Compound, Space group, System, Functional, Remark, Separation of the closest pair of atoms [Å]
monoclinic AgAsBrGa, "Cc, monoclinic", -, PBEsol, -, 2.394
In2Ga2AlP5, Cm, -, PBEsol, -, 2.342
monoclinic GeO₄Si, "P2₁, monoclinic", -, PBE, -, 1.613
chalcopyrite CuGaS2, I-42d, "(110) surface, 5.6 Å film", r2SCAN, doubtful, 2.178
monoclinic Mg₅O₆Zn, "C2/m, monoclinic", -, PBE, -, 2.110
monoclinic MgO₂Zn, "Cm, monoclinic", -, PBEsol, -, 1.963
monoclinic AgNaO₄Sc₂, "C2/m, monoclinic", -, PBEsol, -, 2.097
PdNi, C2/m, -, PBE, -, 2.494
SnGeO4, P21/c, -, PBEsol, -, 1.861
monoclinic NiRuSi₂, "P2₁, monoclinic", -, PBEsol, -, 2.354
monoclinic GePt₂Si, "P2₁/m, monoclinic", -, PBE, -, 2.424
Co3Al4, Cm, -, PBEsol, -, 2.371
monoclinic Ga₃Pd₇, "C2/m, monoclinic", -, PBE, -, 2.549
Cr3Fe2, C2/m, -, LDA, -, 2.353
monoclinic Al₂CuPt, "P2₁, monoclinic", -, PBEsol, -, 2.519
FeNiGeSi, P21, -, PBE, -, 2.309
RuPtGeSi, P21, -, r2SCAN, -, 2.522
monoclinic Ge₂N₄Si, "P2₁/m, monoclinic", -, PBE, -, 1.739
Al4AsSb3, Cm, -, PBEsol, -, 2.475
monoclinic Mg₂O₈Ti₃, "C2/m, monoclinic", -, PBE, -, 1.902
monoclinic As₂MoNb, "P2₁/m, monoclinic", -, PBE, -, 2.524
monoclinic LaO₄Ta, "C2/m, monoclinic", -, PBEsol, -, 1.851
monoclinic CdSSe₂Zn₂, "Cm, monoclinic", -, PBE, -, 2.358
Li2MnO2F, Cc, -, PBEsol, -, 1.891